compound & space group & system & method & remark & result \\
\hline
tetragonal TiCu$_8$ & I4/mmm, #139 & - & EAM (force field) & - & average volume per atom 12 Å^3/atom \\
CaNbO3 & Pnma & (001) surface, 5.5 Å film & HSE06 & doubtful: it includes the strain energy of another functional's geometry & surface energy 1.1 J/m2 \\